| formula | symmetry | system | theory | remark | result |
|---|---|---|---|---|---|
| WCo2Ni | I4/mmm, no. 139 | (100)-oriented surface, thickness t = 3.6 Å | r2SCAN+rVV10 | - | surface energy σ 3.68 J m⁻² |
| HfTaSi2C4 | P3m1 | (11-20) surface, 4.9 Å film | PBEsol | - | average DOS within approximately ±0.2 eV of the Fermi level 0.160 states/eV per atom |
| KAuCl2 | P6_3/mmc, no. 194 | Te_Cl, site fraction 1/16 | PBEsol | - | calculated largest energy gap near the Fermi level 2.529 eV; calculated energy of the lowest unoccupied state relative to the highest occupied state 0.000 eV |
| tetradymite-type Sb2SeTe2 | - | Cl_Te, site fraction 1/14 | rVV10 | doubtful | ΔE_sub -0.70 eV |
| NiAlGe | F-43m | (110) surface, 9.9 Å film | LDA | doubtful | average DOS within approximately ±0.2 eV of the Fermi level 0.348 states/eV per atom |
| BaHg2 | Imma, no. 74 | Ga_Hg, site fraction 1/16 | LDA | - | average DOS within approximately ±0.4 eV of the Fermi level 0.630 states/eV per atom |
| ZrTi2Nb6 | C2/m, no. 12 | - | PBEsol | - | average DOS within approximately ±0.2 eV of the Fermi level 1.634 states/eV per atom; Hill shear modulus 25.42 GPa; VRH Young's modulus 72.18 GPa; Poisson's ratio νH in the Hill approximation 0.420; isotropic aggregate VP 4.872 km/s; transverse acoustic velocity vT in polycrystalline form 1.811 km/s |
| TiNiCu2 | - | (001) film, about 10 Å thick ({001} on the underlying tetragonal axes), with Ag for the outermost Cu | TM | - | average DOS within approximately ±0.2 eV of the Fermi level 0.609 states/eV per atom |
| MoSTe | P-6m2, no. 187 | V_S^×, 54-atom cell, chemical potentials of the pure elements | r2SCAN | doubtful: it includes the strain energy of another functional's geometry | energy of formation 3.34 eV |
| Cs3KS2 | P-4m2 | Sr substituting for Cs (site 2 of 3), 1 in 12 | PBEsol | - | calculated largest energy gap near the Fermi level 1.669 eV; calculated energy of the lowest unoccupied state relative to the highest occupied state 0.000 eV |
| NbMoS2Se2 | Cm, no. 8 | atomically thin sheet, thickness 1 layer | HSEsol | - | average DOS within approximately ±0.2 eV of the Fermi level 0.329 states/eV per atom |
| MgBePb2As4 | I-4, no. 82 | - | PET-MAD-S 1.6 (machine-learned potential) | - | C44 34.51 GPa; maximum zone-centre vibrational frequency of the computational cell 485.3 1/cm; Poisson's ratio νH in the Hill approximation 0.289; isotropic aggregate VP 3.841 km/s; transverse acoustic velocity vT in polycrystalline form 2.092 km/s; θD^el 233.9 K |
| CaScTaIr2 | I-4m2 | (100) surface, 4.3 Å film | optB88-vdW | - | work function φ 3.45 eV |
| Ti2N2S | Cmc2_1, no. 36 | - | PBEsol | - | Hill shear modulus 20.43 GPa; VRH Young's modulus 51.58 GPa; maximum zone-centre vibrational frequency of the computational cell 774.6 1/cm; Poisson's ratio νH in the Hill approximation 0.262; isotropic aggregate VP 4.654 km/s; transverse acoustic velocity vT in polycrystalline form 2.642 km/s |
| PtTaNbS4Se2 | Cm, no. 8 | - | r2SCAN+D3(BJ) | - | B0 47 GPa |
| Si2Se | Cmcm | sheet, 1 layer | LDA | - | E_f -0.11 eV atom⁻¹ |